{"formula": "HfN", "sg": "Fm-3m, cubic", "case": "Mn impurity, Δμ_i ≤ 0 and vacancy E_f ≥ 0 as the only bounds on the rich limits, no limits from other compounds", "xc": "PBEsol on r2SCAN geometries", "remark": "the same calculation in r2SCAN missed its lab check", "equilibrium activation energy of diffusion by Hf vacancies, from its most stable site (Hf-rich) [eV]": 5.31, "equilibrium activation energy of diffusion by N vacancies, from its most stable site (Hf-rich) [eV]": 3.73, "equilibrium activation energy of diffusion by Hf vacancies, from its most stable site (N-rich) [eV]": 3.41, "equilibrium activation energy of diffusion by N vacancies, from its most stable site (N-rich) [eV]": 9.42}
{"formula": "HfC", "sg": "Fm-3m", "case": "dissolved Cu, rich limits set by the pure elements or spontaneous vacancies, ignoring other compounds", "xc": "optB86b-vdW on r2SCAN geometries", "remark": "the same calculation in r2SCAN missed its lab check; this route is in doubt", "equilibrium activation energy of diffusion by Hf vacancies, from its most stable site (Hf-rich) [eV]": 14.91, "equilibrium activation energy of diffusion by Hf vacancies, from its most stable site (C-rich) [eV]": 10.66}